DFT results

Calculations on SrSnO₃(010) (Pnma)/CaS(100) (Fm3̄m) with r²SCAN+rVV10 yield a work of separation of 2.04 J/m², a shortest distance across of 2.40 Å and an interface dipole of -0.132 eV.
With r²SCAN+rVV10 with HSE06 band edges, we obtain for MoTe₂(0001) (P6₃/mmc) with a SnS₂(0001) (P3̄m1) overlayer a valence offset (film less substrate) of -1.78 eV and a conduction offset (film less substrate) of -0.704 eV.
With r²SCAN+rVV10 with HSE06 band edges, we obtain for MgB₄(101) (Pnma) with a NaF(100) (Fm3̄m) overlayer a valence offset (film less substrate) of -8.26 eV and a conduction offset (film less substrate) of -0.0983 eV.
Calculations on OsSb₂(110) (Pnnm) with a ZnF₂(100) (P4₂/mnm) overlayer with r²SCAN+rVV10 with HSE06 band edges yield a valence offset (film less substrate) of -3.58 eV and a conduction offset (film less substrate) of 1.69 eV.
With r²SCAN+rVV10, we obtain for F-43m ZnSe(110) on Pna21 CdP2(100), fit 2 a work of separation of 0.327 J/m², a shortest distance across of 2.48 Å and an interface dipole of 0.215 eV.
Calculations on P63/mmc Zr(10-10) on Pmc21 AlGaN2(010) [wurtzite (10-10)] with r²SCAN+rVV10 yield a shortest distance across of 2.04 Å and an interface dipole of -0.736 eV.
With r²SCAN+rVV10, we obtain for Co(111) (Fm3̄m)/InF₃(0001) (R3̄c) (remark: this method failed a lab check: work of separation) a work of separation of 0.861 J/m².
With r²SCAN+rVV10, we obtain for HfN(100) (Fm3̄m)/Co(111) (Fm3̄m), fit 2 a work of separation of 3.58 J/m², a shortest distance across of 2.63 Å and a contact potential of -2.68 eV.
Calculations on ZnGeP₂(100) (I4̄2d)/CaGeN₂(001) (I4̄2d) with r²SCAN+rVV10 yield a work of separation of 1.80 J/m², a shortest distance across of 1.67 Å and an interface dipole of 1.70 eV.
Calculations on ZnSe(100) (F4̄3m)/PbTiO₃(100) (Pm3̄m) with r²SCAN+rVV10 yield a work of separation of 1.05 J/m², a shortest distance across of 1.94 Å and an interface dipole of 0.333 eV.
With G0W0 from r²SCAN (with r²SCAN's spin-orbit coupling added), we obtain for tetragonal CsK₃Ge₉ (I4mm, No. 107) a computed least direct gap by G0W0 with spin-orbit coupling of 2.14 eV and a computed excess of the least direct gap over the band gap by G0W0 with spin-orbit coupling of 0.13 eV.
Calculations on RbF(100) (Fm3̄m)/BaTiO₃(010) (Amm2), fit 3 with r²SCAN+rVV10 yield a work of separation of 0.628 J/m², a shortest distance across of 2.13 Å and an interface dipole of -3.05 eV.